Computed values

Calculations on W on Hf's site near the interface of monoclinic HfO2(001) on amorphous SiO2 (1.1 Å into the monoclinic HfO2 from interface 2, at a site bonded to 7 O) with DFT-HSE06 (remark: one site in one model; one charge is only metastable; includes a wider rearrangement of the stack; this method missed its lab check) yield a vertical level above valence band of monoclinic HfO2 (charge -3 to -2) of 4.59 eV, a relaxation energy after the vertical transition (charge -3 to -2) of 1.15 eV and a mass-weighted displacement ΔQ between the charge states (-2/-3) of 2.7 amu^½ Å.

With r2SCAN on HSE06 geometries, we obtain for the (Se_{Si}–Sn_{Si}) defect complex in Si-I (charge +1, spin 1/2, about C3v symmetry, nucleus: Si with 4 Si at 2.36 Å, 5.81 Å from the atom with the most spin, mean of 6 alike) (remark: probably depends on the cell's size; the isotropic part lacks core polarization) an isotropic ²⁹Si hyperfine coupling a of -16.3 MHz and an axial ²⁹Si hyperfine coupling b (A∥ = a + 2b) of -0.54 MHz.

With DFT-PBEsol, we obtain for an isolated Ta adatom on Al(111) under 3% biaxial compressive strain (remark: the same calculation in r2SCAN+rVV10 missed its lab check on metal adatoms; the adatom is metastable, as it's lower once it enters or rearranges the surface) an adsorption energy from the free atom (negative if bound) of -5.625 eV.

With transition-state theory on HSE06-D3(BJ)//r2SCAN+rVV10 with a CCSD(T) cluster correction, we obtain for the etch step (*O)2SiF2 + HF(g) + NH3(g) → (*O)SiF3 + *OH + NH3(g) (HF breaking the Si-O back bond, with NH3 as the proton's relay; once the site has reacted with 1 HF) on α-quartz SiO2(10-10) with 7.6 vicinal silanols per nm² (1.31 nm² cell) (remark: r2SCAN+rVV10 missed its lab check on barriers; a lower path may exist; a proton is already shared or passed in the adsorbed state; the products lie above the transition state) a log10 of the rate constant of crossing the barrier in s⁻¹ (from the adsorbed state, 25 °C) of -4.5, a log10 of the rate constant of crossing the barrier in s⁻¹ (from the adsorbed state, 250 °C) of 3.1 and a log10 of the rate constant of crossing the barrier in s⁻¹ (from the adsorbed state, 600 °C) of 7.2.